{"formula": "ScPdP", "sg": "P31m", "case": "neutral P vacancy (next to 6 Pd and 3 Sc), 27-atom cell, from the pure elements", "xc": "SevenNet-0 (machine-learned potential)", "E_form [eV]": 1.72}
{"formula": "ordered RbAlSe0.5S1.5", "sg": "P1", "xc": "PBEsol", "theoretical VBM–CBM gap [eV]": 3.06}
{"formula": "ordered ZnS0.4Se0.2Te0.4", "sg": "I-4m2", "xc": "Stillinger-Weber (force field)", "volume [A^3/atom]": 24.0}
{"formula": "ordered W1.5Mo1.5Ni", "sg": "P4mm", "case": "neutral missing Ni atom (VNi) (next to 8 Mo and 4 W), 32-atom cell", "xc": "r²SCAN", "DOS within ~0.4 eV of E_F [states/eV per atom]": 0.849}
{"formula": "Si4C (11-20) surface", "sg": "R-3m", "case": "5.2 Å film", "xc": "r²SCAN", "workfunction [eV]": 4.88}
{"formula": "Ta3NbO10", "sg": "Cm", "case": "N substituting for O (site 8 of 8), 5% N", "xc": "TASK", "total spin moment per cell [Bohr magnetons]": 0.996, "maximum spin magnetic moment on a single atom [Bohr magnetons]": 0.605}
{"formula": "Y3AuAl3Si2", "sg": "P31m", "case": "neutral Au on the Y site (AuY), 54-atom cell", "xc": "TM", "DOS within ~0.4 eV of E_F [states/eV per atom]": 0.446}
{"formula": "HfVS2Te2", "case": "two-dimensional structure", "xc": "r²SCAN", "theoretical VBM–CBM gap [eV]": 0.00}